At the r²SCAN level, tetragonal In2B3N5 (I-4m2) shows a cell parameter a of 2.853 Å, a cell length c of 22.34 Å, a mass density of 6.064 g/cc, a mean nearest-neighbor separation of 1.776 Å, a shortest In nearest-neighbour distance of 2.072 Å and a longest In–neighbour distance in the first coordination sphere of 2.108 Å.
According to r²SCAN, orthorhombic Nb12InAl3 (Pmmm) has a cell parameter a of 5.203 Å, a cell parameter along the b axis of 5.236 Å, a cell length c of 10.39 Å, a mass density of 7.686 g/cc, a mean nearest-neighbor separation of 2.617 Å and a shortest Nb nearest-neighbour distance of 2.485 Å.
According to GGA-PBEsol, monoclinic La4PdO7 (C2/m) (+1% uniaxial strain along [001]) has a total energy per atom referenced to zero strain of 0.522 meV per atom and a uniaxial stress (tension positive) of 1.178 GPa.
At the r2SCAN+D3(BJ) level, SbS2 (C2/m) (started as C2/m) shows a volume of 23.8 Å3/atom.
According to PET-MAD-S 1.6 (machine-learned potential), monoclinic MgCu2SiS2Se2 (C2) has a volume of 20.2 Å3/atom.
At the PBEsol+DMFT level, cubic K3MoSe4 (I-43m) (on the lattice of K3MoS4) shows a maximum long-time d-shell magnetic moment in the paramagnetic phase of 0.799 μB, a largest instantaneous d-electron local moment of 1.888 μB and a quasiparticle mass renormalisation of 1.567.
At the OFR2 level, monoclinic Ti7Mn2 (C2/m) (+0.8% biaxial strain in the (001) plane) shows a theoretical band-gap energy of 0.00 eV.
At the SevenNet-l3i5 (machine-learned potential) level, tetragonal LaAuCuGa2 (P4/nmm) (-0.5% biaxial strain in the (001) plane) shows a total energy per atom referenced to zero strain of 0.229 meV per atom and an average in-plane normal stress (+ tensile, − compressive) of -0.374 GPa.
According to GGA-PBEsol, rhombohedral Mg2Fe3Ga (R-3m) has a net magnetization of 0.99 μ_B/atom.
At the LDA level, CoRu5Sn6 (C2/m) (+2.4% biaxial strain in the (001) plane) shows a near-Fermi-level density of states (DOS, window half-width ≈ 0.4 eV) of 1.177 states/eV per atom, a spin polarization near the Fermi level of -16.45 % and a maximum local spin moment of 0.943 μB.
According to MS1, InBiS (C2/m) (remark: doubtful: it includes the strain energy of another functional's geometry) has a formation energy from the elements of -0.30 eV atom⁻¹.
At the rev-vdW-DF2 level, monoclinic Hf2ZrTiSe8 (P2) (-1.6% biaxial strain in the (100) plane) shows a near-Fermi-level density of states (DOS, window half-width ≈ 0.4 eV) of 0.237 states/eV per atom, a total energy per atom referenced to zero strain of 5.190 meV per atom and an average in-plane normal stress (+ tensile, − compressive) of -2.037 GPa.
According to HSE06, YFeCd5 (P4/mmm) (on the lattice of YFeIn5) has a near-Fermi-level density of states (DOS, window half-width ≈ 0.4 eV) of 0.540 states/eV per atom and a maximum local spin moment of 3.471 μB.
At the GW (G₀W₀@r2SCAN) level, rhombohedral Te2Se (R3m) (-2.4% biaxial strain in the (0001) plane) shows a theoretical E_g^dir of 1.069 eV.
According to GGA-PBEsol, monoclinic Sr2MgPb3 (Cm) has a volume of 31.5 Å3/atom.
According to PET-MAD-S 1.6 (machine-learned potential), orthorhombic CsGeI2Br (Pmmm) has a lowest ω_opt(Γ) (< 0 if imaginary) of -111.8 cm⁻¹.
At the WC level, Pb2GeF8 (C2/m) shows a theoretical band-gap energy of 4.41 eV.
According to AM05, orthorhombic MnFe2Co2 (Fmm2) (+3.38% shear strain between [010] and [001]) has a near-Fermi-level density of states (DOS, window half-width ≈ 0.2 eV) of 1.367 states/eV per atom, a spin polarization near the Fermi level of -9.01 % and a maximum local spin moment of 2.520 μB.
According to LDA, tetragonal BaMg2Au2 (I4/mmm) (+1.5% uniaxial strain along [001], other dimensions held) has a near-Fermi-level density of states (DOS, window half-width ≈ 0.2 eV) of 0.459 states/eV per atom, a total energy per atom referenced to zero strain of 1.524 meV per atom and a uniaxial stress (tension positive) of 1.359 GPa.
At the r²SCAN level, tetragonal W6PtRh (P4/mmm) (+2% uniaxial strain along [001]) shows a near-Fermi-level density of states (DOS, window half-width ≈ 0.2 eV) of 0.843 states/eV per atom, a total energy per atom referenced to zero strain of 3.145 meV per atom and a uniaxial stress (tension positive) of 3.514 GPa.
According to MACE-MPA-0 (machine-learned potential), Co3Al2B2 (Cmmm) has a modulus of rigidity (Hill average) of 84.25 GPa, a VRH-averaged elastic modulus E of 220.1 GPa, a ν_VRH of 0.306, a longitudinal sound velocity v_l (polycrystalline) of 6.989 km/s, a transverse wave speed c_T in a polycrystalline solid of 3.692 km/s and an elastic Debye temperature θ_D of 576.5 K.
According to PBEsol+SOC, tetragonal Sc4FePd (P4/mmm) (on the lattice of Sc4FeCo) has a near-Fermi-level density of states (DOS, window half-width ≈ 0.2 eV) of 0.876 states/eV per atom.
According to HSE06, Pb2Ge3HgTe6 (C2/m) has a theoretical band-gap energy of 0.00 eV.
At the TM level, monoclinic C12H32N2Se9 (C2) (remark: doubtful: it includes the strain energy of another functional's geometry) shows a formation energy from the elements of -0.08 eV atom⁻¹.